DFT results

formula & space group & theory & ⟨q_Bader⟩(Na) [e] & ⟨q_Bader⟩(Mg) [e] & ⟨q_Bader⟩(V) [e] & ⟨q_Bader⟩(Cl) [e] \\
\hline
NaMgVCl6 & No. 163 & r2SCAN+U & 0.90 & 1.74 & 1.80 & -0.74 \\